Calculated properties

Zr6Pt7Ga16 in Fm-3m
functional: r²SCAN
permittivity at 633 nm (ε1): 6.8
permittivity at 633 nm (ε2): 25

Fe-Ni-Pt compound FeNiPt2 in No. 123
functional: r²SCAN
permittivity at 633 nm (ε1): -3.9
permittivity at 633 nm (ε2): 33

Mn-Ni-Cu compound MnNiCu2 in No. 139
functional: r²SCAN
permittivity at 633 nm (ε1): -0.08
permittivity at 633 nm (ε2): 22

Ba-Sr-Ca-Ni compound BaSrCa2Ni in No. 123
functional: r²SCAN
permittivity at 633 nm (ε1): -3.9
permittivity at 633 nm (ε2): 9.4

Mg-Pd-Ga compound MgPdGa in No. 187
functional: r²SCAN
permittivity at 633 nm (ε1): -11
permittivity at 633 nm (ε2): 22

Mg-Ga compound MgGa5 in No. 65
functional: r²SCAN
permittivity at 633 nm (ε1): -56
permittivity at 633 nm (ε2): 22

BaNi2Al5 in Immm
functional: r²SCAN
permittivity at 633 nm (ε1): -0.67
permittivity at 633 nm (ε2): 14

Sr2Ga2Al in C2/m
functional: r²SCAN
permittivity at 633 nm (ε1): 2.4
permittivity at 633 nm (ε2): 21

La8SiP3Cl4 in No. 166
functional: r2SCAN+rVV10
permittivity at 633 nm (ε1): -0.05
permittivity at 633 nm (ε2): 3.4

Ac2Ir5B4 in Fmmm
functional: r²SCAN
permittivity at 633 nm (ε1): 9.7
permittivity at 633 nm (ε2): 22

La2Pt3Ga6 in P-62m
functional: r²SCAN
permittivity at 633 nm (ε1): -7.8
permittivity at 633 nm (ε2): 12

palladium tin arsenide (Pd5SnAs) in No. 123
functional: r²SCAN
permittivity at 633 nm (ε1): -8.5
permittivity at 633 nm (ε2): 26